Computed values

With r2SCAN+D3(BJ), we obtain for CsAgC2 (space group P4_2/mmc) a static dielectric constant ε_0 of 6.
Calculations on thortveitite-type lutetium pyrosilicate (+3% biaxial strain in the (100) plane, other dimensions held) with r²SCAN yield a static dielectric constant ε_0 of 9.
Calculations on BeZn2CdSe4 (space group P-42m) (on the lattice of BeZn2CdS4) with r²SCAN yield a static dielectric constant ε_0 of 8.
Calculations on BaSrZrPdO6 (space group F-43m) with GGA-PBEsol (remark: doubtful: two programs disagree under PBEsol) yield a static dielectric constant ε_0 of 31.